Simulation summary

Calculations on Sc on Si's site next to Si on C's site in 4H-SiC (P63mc) (4H polytype, charge 0, spin 1/2, on the quasi-cubic site of C and the quasi-cubic site of Si, about C3v symmetry) with DD-PBE0 on HSE06 geometries yield a N↑ − N↓ summed over all C atoms of 0.25 electrons, a N↑ − N↓ summed over all Sc atoms of 0.16 electrons and a N↑ − N↓ summed over all Si atoms of 0.59 electrons.